DFT results

rev-vdW-DF2 gives the reaction Ir(C2H4)2(Cp)* → Ir(C2H4)(Cp)* + C2H4* on Ir(211) precovered with 1.6 (Cp) per nm² (1.82 nm² cell) (remark: this method missed its lab check on clean surfaces' barriers; the clean surface was searched harder than the layer; the clean surface's value is doubtful) an energy of the transition state less that on the clean surface, both relative to the gas of 2.10 eV.